Computed values

Q: What does HSE06 on r2SCAN+rVV10 geometries give for a free-standing (100) slab of monoclinic (P21/c) Hf0.5Zr0.5O2 with 6 cation layers (alternating Hf and Zr planes, 1 × (2 N substituted for 3 O) per 27 Å² cell on each surface) (remark: not checked against measurements; the k-mesh can miss a band edge)?
A: The mean electron affinity χ of the two faces, referenced to the bulk conduction band minimum is 1.19 eV.

Q: What does one-shot HSE06 on r2SCAN+rVV10 orbitals and geometries give for an unsupported 8-cation-layer (101) slab cleaved from ferroelectric o-ZrO2 (Pca21) (polar c axis, 1×2 supercell, 1 F⁻ adsorbed on the positive surface and as many O replaced by F on the negative surface per 74 Å² cell) (remark: not checked against measurements; the k-mesh can miss a band edge)?
A: The electron affinity (EA) based on the bulk conduction band edge, on the face with positive polarisation charge is 2.53 eV and the E_vac − E_CBM(bulk) at the negative polar face is 2.65 eV.

Q: What does one-shot HSE06 on r2SCAN+rVV10 orbitals and geometries give for a free-standing (112) film of 8 cation layers cut from tetragonal (P42/nmc) HfO2 (indexed on a 3.6 × 3.6 × 5.2 Å cell, with 3 × (O replaced by NH) on each face per 36 Å² cell) (remark: not checked against measurements; sensitive to the arrangement of H; the k-mesh can miss a band edge)?
A: The mean electron affinity χ of the two faces, referenced to the bulk conduction band minimum is -0.12 eV.